Simulation summary

Q: What does DFT-r2SCAN give for F on O's site in amorphous InGaZnO4 (cooled at 270 K/ps) (at an O site originally bonded to Ga at 1.82 Å, In at 2.13 Å, In at 2.18 Å) (remark: a learned potential made the glass; not checked against measurements; one site in one model)?
A: The Fermi level, counted upwards from the conduction band minimum, at which the ion takes two electrons and parts into a neutral O vacancy and a distant ion (charge +1) is 0.63 eV.

Q: What does DD-PBE0 give for one F atom replacing one O atom in amorphous In-Zn oxide (In:Zn atomic ratio 5:1) (at an O site originally bonded to Zn at 1.97 Å, Zn at 2.01 Å, In at 2.16 Å, In at 2.18 Å) (remark: a learned potential made the glass; not checked against measurements; one site in one model)?
A: The Fermi level, counted upwards from the conduction band minimum, at which the ion takes two electrons and parts into a neutral O vacancy and a distant ion (charge +1) is 1.01 eV.

Task: estimate the DD-PBE0 result for substitutional Cl at the O site in a-InGaZnO with In:Ga:Zn = 5:1:3 (at an O site originally bonded to Zn at 2.10 Å, In at 2.10 Å, In at 2.12 Å, In at 2.33 Å) (remark: a learned potential made the glass; not checked against measurements; one site in one model; includes a lasting rearrangement of the glass).
Answer: Fermi level, counted upwards from the conduction band minimum, at which the ion takes two electrons and parts into a neutral O vacancy and a distant ion (charge +1) 0.63 eV

Task: estimate the HISS result for substitutional F at the O site in a-InGaZnO with In:Ga:Zn = 1:1:4 (mean over sites) (remark: a learned potential made the glass; not checked against measurements; the sites that gave a value needn't be typical).
Answer: Fermi level, counted upwards from the conduction band minimum, at which the ion takes two electrons and parts into a neutral O vacancy and a distant ion (charge +1) 0.31 eV

Q: What does DFT-HSE06 give for one F atom replacing one O atom in amorphous Ga-Zn oxide (Ga:Zn atomic ratio 2:1) (at an O site originally bonded to Ga at 1.87 Å, Ga at 1.90 Å, Ga at 1.94 Å) (remark: a learned potential made the glass; not checked against measurements; one site in one model)?
A: The Fermi level, counted upwards from the conduction band minimum, at which the ion takes two electrons and parts into a neutral O vacancy and a distant ion (charge +1) is 0.00 eV.

Q: What does DFT-HSE06 give for substitutional F at the O site in a-InGaZnO with In:Ga:Zn = 1:3:2 (at an O site originally bonded to Ga at 1.82 Å, Ga at 1.83 Å, Zn at 1.99 Å) (remark: a learned potential made the glass; not checked against measurements; one site in one model)?
A: The Fermi level, counted upwards from the conduction band minimum, at which the ion takes two electrons and parts into a neutral O vacancy and a distant ion (charge +1) is -0.06 eV.